Calculated properties

1. reaction NH3* → NH2* + H* on η2-CuAl(001): non-spin-polarized r2SCAN+rVV10//rev-vdW-DF2 (remark: the same calculation in rev-vdW-DF2 missed its lab check; these minima needn't be the lowest) forward barrier from the local minimum just before the transition state 1.195 eV, reverse barrier from the local minimum just after the transition state 0.757 eV